Simulation summary

DFT-HSE06 predicts that FePd<sub>8</sub>Cu<sub>2</sub> (C2/m, monoclinic) has a density of states within about 0.4 eV of the Fermi energy of 0.388 states/eV per atom, a near-E<sub>F</sub> spin polarization of -47.46 % and a highest spin magnetic moment among all atomic sites of 3.867 μB.

DFT-PBEsol gives Ta<sub>2</sub>C (Pnma, orthorhombic) (on the lattice of Mo2C) a density of states within about 0.4 eV of the Fermi energy of 0.312 states/eV per atom.